crystal  symmetry  method  result
Ca3(PO4)2  Amm2  DFT-r2SCAN  density of states effective mass for electrons 0.66 m_0; effective density of states at the conduction band edge at 300 K 1.3e+19 per cm³; CB1–CB2 separation 0.45 eV; effective mass of holes 2.7 m_0; m*_DOS,h 3.8 m_0; valence band effective density of states N_v at 300 K 1.8e+20 per cm³
YLa3N4  No. 221  DFT-r2SCAN  density of states effective mass for electrons 0.63 m_0; effective density of states at the conduction band edge at 300 K 1.3e+19 per cm³; CB1–CB2 separation 0.00 eV; effective mass of holes 0.62 m_0; m*_DOS,h 1.1 m_0; valence band effective density of states N_v at 300 K 3.1e+19 per cm³
Ga2GeO4F2  Pnma  DFT-r2SCAN  density of states effective mass for electrons 0.34 m_0; effective density of states at the conduction band edge at 300 K 5e+18 per cm³; CB1–CB2 separation 2.05 eV; effective mass of holes 2.6 m_0; m*_DOS,h 3.1 m_0; valence band effective density of states N_v at 300 K 1.4e+20 per cm³
InCa2F7  No. 14  DFT-r2SCAN  density of states effective mass for electrons 0.62 m_0; effective density of states at the conduction band edge at 300 K 1.2e+19 per cm³; CB1–CB2 separation 0.75 eV; effective mass of holes 42 m_0; m*_DOS,h 23 m_0; valence band effective density of states N_v at 300 K 2.7e+21 per cm³
Cr2Ti3SbP6O24  No. 1  r2SCAN+U  density of states effective mass for electrons 23 m_0; effective density of states at the conduction band edge at 300 K 2.7e+21 per cm³; E(next same-spin CB) − E(lowest CB) 0.02 eV; energy of the opposite-spin conduction band minimum above the CBM 0.02 eV; effective mass of holes 48 m_0; m*_DOS,h 15 m_0
Hg5TlCl11  No. 12  r2SCAN+rVV10  density of states effective mass for electrons 0.71 m_0; effective density of states at the conduction band edge at 300 K 1.5e+19 per cm³; CB1–CB2 separation 0.91 eV; effective mass of holes 1.1 m_0; m*_DOS,h 5.0 m_0; valence band effective density of states N_v at 300 K 2.8e+20 per cm³
PbZn2B2O6  No. 56  DFT-r2SCAN  density of states effective mass for electrons 0.75 m_0; effective density of states at the conduction band edge at 300 K 1.6e+19 per cm³; CB1–CB2 separation 0.46 eV; effective mass of holes 2.4 m_0; m*_DOS,h 4.2 m_0; valence band effective density of states N_v at 300 K 2.2e+20 per cm³
C10H16N2O7  No. 1  r2SCAN+rVV10  density of states effective mass for electrons 11 m_0; effective density of states at the conduction band edge at 300 K 9.4e+20 per cm³; CB1–CB2 separation 0.26 eV; effective mass of holes 29 m_0; m*_DOS,h 14 m_0; valence band effective density of states N_v at 300 K 1.3e+21 per cm³
AlMnGd3S7  No. 173  DFT-r2SCAN  density of states effective mass for electrons 8.7 m_0; effective density of states at the conduction band edge at 300 K 6.5e+20 per cm³; E(next same-spin CB) − E(lowest CB) 0.00 eV; effective mass of holes 4.9 m_0; m*_DOS,h 5.7 m_0; valence band effective density of states N_v at 300 K 3.4e+20 per cm³
V4Mn2Ba3O14F2  No. 12  r2SCAN+U  density of states effective mass for electrons 7.0 m_0; effective density of states at the conduction band edge at 300 K 4.7e+20 per cm³; E(next same-spin CB) − E(lowest CB) 0.00 eV; m*_DOS,h 19 m_0; valence band effective density of states N_v at 300 K 2.1e+21 per cm³; separation of the two highest valence bands in the VBM spin channel 0.00 eV
Zn3OF4  No. 9  DFT-r2SCAN  density of states effective mass for electrons 0.38 m_0; effective density of states at the conduction band edge at 300 K 6e+18 per cm³; CB1–CB2 separation 3.46 eV; effective mass of holes 14 m_0; m*_DOS,h 14 m_0; valence band effective density of states N_v at 300 K 1.3e+21 per cm³
Cu3KF8  No. 12  DFT-r2SCAN  density of states effective mass for electrons 6.1 m_0; effective density of states at the conduction band edge at 300 K 3.8e+20 per cm³; E(next same-spin CB) − E(lowest CB) 0.52 eV; effective mass of holes 8.1 m_0; m*_DOS,h 7.5 m_0; valence band effective density of states N_v at 300 K 5.1e+20 per cm³